According to HSE06, the V_Si-H_i complex in low quartz (SiO2) (charge -2, spin 1/2, about C1 symmetry, nucleus: O with 2 Si at 1.58 to 1.87 Å, 2.3 Å from the atom with the most spin) has a net p spin on the atom (in its PAW sphere) of 0.059 electrons.

According to HSE06, B on Si's site next to C on N's site in beta-Si3N4 (P63/m) (charge -1, spin 1/2, on the N site with 3 Si at a mean 1.73 Å, about Cs symmetry, nucleus: N with 1 B at 1.62 Å and 2 Si at 1.71 to 1.72 Å, 2.65 Å from the atom with the most spin, mean of 2 alike) has a net p spin on the atom (in its PAW sphere) of 0.013 electrons.

According to HSE06, N_O in InGaZnO4 (P2/m, monoclinic) (Ga and Zn ordered in rows, charge 0, spin 1/2, on the O site with 2 Ga and 2 Zn at a mean 2.03 Å, about Cs symmetry, nucleus: O with 1 Ga at 1.95 Å and 3 In at 2.20 to 2.22 Å, 2.83 Å from the atom with the most spin, mean of 2 alike) has a net p spin on the atom (in its PAW sphere) of 0.019 electrons.

At the HSE06 level, C on O's site in HfO2 (Pca21) (charge -1, spin 1/2, on the O site with 4 Hf at a mean 2.18 Å, about C1 symmetry, nucleus: O with 3 Hf at 2.02 to 2.16 Å, 2.84 Å from the atom with the most spin) (remark: the electron may be partly the host's own) shows a net p spin on the atom (in its PAW sphere) of 0.011 electrons.

According to HSE06, interstitial O in α-Al2O3 (R-3c) (charge +1, spin 1/2, about C1 symmetry, nucleus: O with 1 O at 1.33 Å and 1 Al at 1.76 Å, part of the defect and with the most spin) has a net p spin on the atom (in its PAW sphere) of 0.506 electrons.

At the HSE06 level, a vacancy of O in rutile GeO2 (P42/mnm) (charge +1, spin 1/2, about C2v symmetry, nucleus: O with 3 Ge at 1.85 to 1.95 Å, 3.35 Å from the atom with the most spin, mean of 4 alike) (remark: this charge is never the stable one) shows a net p spin on the atom (in its PAW sphere) of 0.010 electrons.

According to HSE06, V_Sn in rutile SnO2 (charge -3, spin 1/2, about C1 symmetry, nucleus: O with 3 Sn at 2.07 to 2.08 Å, 2.61 Å from the atom with the most spin) has a net p spin on the atom (in its PAW sphere) of 0.059 electrons.